crystal, space group, method, remark, enthalpy of mixing ΔH_mix with respect to pure Fm3̄m silver and Fm3̄m antimony [meV atom⁻¹]
AgSb, P4/mmm, r2SCAN meta-GGA, doubtful: the cell and its end members may not have kept one structure, -3.549